{"compound": "Cd5HgS3Te3", "space_group": "P3m1", "system": "+2% biaxial strain in the (11-20) plane, other dimensions held", "method": "r²SCAN", "⟨dNN⟩ [Å]": 2.657, "minimum first-shell distance around S [Å]": 2.569, "longest S–X distance (X = first-shell neighbor) [Å]": 2.701}
{"compound": "TlPO3", "space_group": "P-421c", "system": "+1% uniaxial strain along [001], other dimensions held", "method": "PBEsol", "⟨dNN⟩ [Å]": 1.774, "minimum first-shell distance around P [Å]": 1.498, "longest P–X distance (X = first-shell neighbor) [Å]": 1.625}
{"compound": "CdInAlSe4", "system": "isolated sheet, constrained to the CdInAlS4 lattice", "method": "PBE", "⟨dNN⟩ [Å]": 2.504, "out-of-plane distance between the outermost atoms [Å]": 10.44, "average distance from the Se site to its first coordination shell [Å]": 2.583}
{"compound": "Mn3TeO6", "space_group": "R-3", "system": "+1% strain along [11-20], no Poisson relaxation", "method": "PBEsol", "⟨dNN⟩ [Å]": 1.998, "minimum first-shell distance around O [Å]": 1.958, "longest O–X distance (X = first-shell neighbor) [Å]": 2.414}
{"compound": "Pt7PdGeSi7", "space_group": "Pm", "system": "ε_biax = +3% in the (001) plane, all other strains zero", "method": "PBEsol", "⟨dNN⟩ [Å]": 2.443, "minimum first-shell distance around Si [Å]": 2.418, "longest Si–X distance (X = first-shell neighbor) [Å]": 3.014}
{"compound": "LaRe3Si2", "space_group": "P6/mmm", "system": "ε_biax = +3% in the (0001) plane, all other strains zero", "method": "PBEsol", "⟨dNN⟩ [Å]": 2.681, "minimum first-shell distance around Si [Å]": 2.571, "longest Si–X distance (X = first-shell neighbor) [Å]": 2.571}
{"compound": "HgCd3S2Te2", "space_group": "P3m1", "system": "constrained to the HgZn3S2Te2 lattice", "method": "PBEsol", "⟨dNN⟩ [Å]": 2.491, "mean bond length between the Cd site and its 4 nearest neighbours [Å]": 2.564}
{"compound": "Ge2BiAsTe5", "space_group": "P3m1", "system": "constrained to the Ge2SbAsTe5 lattice", "method": "rev-vdW-DF2", "⟨dNN⟩ [Å]": 2.963, "mean bond length between the Bi site and its 6 nearest neighbours [Å]": 3.147}
{"compound": "GaAl3N4", "space_group": "P-4m2", "system": "ε_biax = -3.6% in the (110) plane, all other strains zero", "method": "r²SCAN", "⟨dNN⟩ [Å]": 1.853, "minimum first-shell distance around Al [Å]": 1.843, "longest Al–X distance (X = first-shell neighbor) [Å]": 1.850}
{"compound": "BaPb2As2O8", "space_group": "P1", "system": "ε_biax = +2% in the (010) plane, all other strains zero", "method": "PBEsol", "⟨dNN⟩ [Å]": 1.890, "minimum first-shell distance around Pb [Å]": 2.300, "longest Pb–X distance (X = first-shell neighbor) [Å]": 3.071}
{"compound": "Hg2CdTe3", "space_group": "C2", "system": "ε_biax = +2.4% in the (001) plane, all other strains zero", "method": "PBE", "⟨dNN⟩ [Å]": 2.748, "minimum first-shell distance around Hg [Å]": 2.723, "longest Hg–X distance (X = first-shell neighbor) [Å]": 2.728}
{"compound": "In2GaAlO6", "space_group": "R3", "system": "+2.25% [1-100]/[0001] shear strain", "method": "PBE", "⟨dNN⟩ [Å]": 1.972, "minimum first-shell distance around O [Å]": 1.897, "longest O–X distance (X = first-shell neighbor) [Å]": 2.309}
{"compound": "CdHgTe2", "space_group": "P3m1", "system": "+1% strain along [11-20], no Poisson relaxation", "method": "PBEsol", "⟨dNN⟩ [Å]": 2.821, "minimum first-shell distance around Te [Å]": 2.818, "longest Te–X distance (X = first-shell neighbor) [Å]": 2.832}
{"compound": "SbInSe2Te", "system": "sheet", "method": "PBEsol", "⟨dNN⟩ [Å]": 2.835, "out-of-plane distance between the outermost atoms [Å]": 6.674, "length of lattice vector a [Å]": 4.054, "mean bond length between the In site and its 6 nearest neighbours [Å]": 2.811}
{"compound": "SnGeSeTe", "space_group": "R3m", "system": "+3.38% [0001]/[1-100] shear strain", "method": "PBE", "⟨dNN⟩ [Å]": 2.858, "minimum first-shell distance around Te [Å]": 2.858, "longest Te–X distance (X = first-shell neighbor) [Å]": 2.903}
{"compound": "Ta3NbWMo3", "space_group": "Cmm2", "system": "ε_biax = +1% in the (001) plane, all other strains zero", "method": "PBE", "⟨dNN⟩ [Å]": 2.778, "minimum first-shell distance around Nb [Å]": 2.782, "longest Nb–X distance (X = first-shell neighbor) [Å]": 2.853}
{"compound": "GeSi4", "space_group": "R3m", "system": "+1.12% [11-20]/[1-100] shear strain", "method": "PBEsol", "⟨dNN⟩ [Å]": 2.358, "minimum first-shell distance around Ge [Å]": 2.377, "longest Ge–X distance (X = first-shell neighbor) [Å]": 2.401}
{"compound": "Ruddlesden–Popper Sr3Co2O5Cl2", "system": "ε_biax = +2% in the (001) plane, all other strains zero", "method": "PBEsol", "⟨dNN⟩ [Å]": 2.252, "minimum first-shell distance around Co [Å]": 1.815, "longest Co–X distance (X = first-shell neighbor) [Å]": 1.951}
{"compound": "WHfCN", "space_group": "P4/mmm", "system": "on the lattice of TiHfCN", "method": "PBEsol", "⟨dNN⟩ [Å]": 2.183, "mean bond length between the W site and its 6 nearest neighbours [Å]": 2.214}
{"compound": "Ag2CuSn", "space_group": "Pmm2", "system": "+3% shear strain between [001] and [100]", "method": "PBEsol", "⟨dNN⟩ [Å]": 2.797, "minimum first-shell distance around Cu [Å]": 2.771, "longest Cu–X distance (X = first-shell neighbor) [Å]": 2.950}
{"compound": "HfTi3Si4", "space_group": "Pmmm", "system": "+2% strain along [010], no Poisson relaxation", "method": "PBEsol", "⟨dNN⟩ [Å]": 2.629, "minimum first-shell distance around Si [Å]": 2.599, "longest Si–X distance (X = first-shell neighbor) [Å]": 2.926}
{"compound": "AlBN2", "space_group": "P3m1", "system": "-4.5% biaxial strain in the (0001) plane, other dimensions held", "method": "PBE", "⟨dNN⟩ [Å]": 1.633, "minimum first-shell distance around N [Å]": 1.510, "longest N–X distance (X = first-shell neighbor) [Å]": 1.875}
{"compound": "ZrVSi2", "space_group": "Pmc21", "system": "constrained to the ZrTiSi2 lattice", "method": "PBE", "⟨dNN⟩ [Å]": 2.544, "mean bond length between the V site and its 7 nearest neighbours [Å]": 2.713}
{"compound": "Sn2SSe3", "space_group": "P-3m1", "system": "ε_biax = +3% in the (0001) plane, all other strains zero", "method": "PBE+D3(BJ)", "⟨dNN⟩ [Å]": 2.723, "minimum first-shell distance around S [Å]": 2.663, "longest S–X distance (X = first-shell neighbor) [Å]": 2.663}
{"compound": "GeBiInTe4", "system": "isolated sheet, under an in-plane biaxial strain of +0.5%", "method": "PBE", "⟨dNN⟩ [Å]": 3.000, "out-of-plane distance between the outermost atoms [Å]": 10.70, "minimum first-shell distance around Ge [Å]": 3.015, "longest Ge–X distance (X = first-shell neighbor) [Å]": 3.017}
{"compound": "TiCo2Al2", "space_group": "I4/mmm", "system": "ε_biax = +2% in the (001) plane, all other strains zero", "method": "PBE", "⟨dNN⟩ [Å]": 2.561, "minimum first-shell distance around Co [Å]": 2.451, "longest Co–X distance (X = first-shell neighbor) [Å]": 2.930}
{"compound": "CoPd", "space_group": "Pm", "system": "+4.5% shear strain between [001] and [010]", "method": "PBEsol", "⟨dNN⟩ [Å]": 2.505, "minimum first-shell distance around Co [Å]": 2.433, "longest Co–X distance (X = first-shell neighbor) [Å]": 2.810}
{"compound": "CdZnNb2Se7", "space_group": "C2", "system": "on the lattice of CdZnNb2S7", "method": "PBEsol", "⟨dNN⟩ [Å]": 2.397, "average distance from the Se site to its first coordination shell [Å]": 2.475}
{"compound": "KAlO2", "space_group": "Fd-3m", "system": "on the lattice of RbAlO2", "method": "PBE", "⟨dNN⟩ [Å]": 2.159, "mean bond length between the K site and its 20 nearest neighbours [Å]": 3.424}
{"compound": "La2YAl3O9", "space_group": "Cmmm", "system": "ε_biax = +3% in the (001) plane, all other strains zero", "method": "PBE", "⟨dNN⟩ [Å]": 2.076, "minimum first-shell distance around Al [Å]": 1.889, "longest Al–X distance (X = first-shell neighbor) [Å]": 1.967}
{"compound": "β-Sn3N4", "system": "+1.5% strain along [11-20], no Poisson relaxation", "method": "PBE", "⟨dNN⟩ [Å]": 2.061, "minimum first-shell distance around N [Å]": 2.058, "longest N–X distance (X = first-shell neighbor) [Å]": 2.087}
{"compound": "ZnO", "space_group": "R-3m", "system": "constrained to the NiO lattice", "method": "PBE", "⟨dNN⟩ [Å]": 2.096, "mean bond length between the Zn site and its 6 nearest neighbours [Å]": 2.096}